{"formula": "O vacancy near the (11-20)-oriented 4H-SiC/SiO2 interface", "case": "a-SiO2 side, 3.9 Å from interface 1, site with 2 Si nearest neighbors", "xc": "r2SCAN", "remark": "one site in one model; a metastable level in HSE06; not converged with the cell's size; the same calculation in HSE06 missed its lab check", "Et − Ev (+2/+1), 4H-SiC [eV]": 0.12}